Computed values

According to DFT-r2SCAN, LaAu<sub>2</sub> (P-62m) has a volume of 23.8 Å3/atom. At the DFT-HSE06 level, Si<sub>3</sub>H<sub>3</sub>OBr<sub>7</sub>·H<sub>2</sub>O (P1) shows a calculated band gap E<sub>g</sub> of 5.30 eV.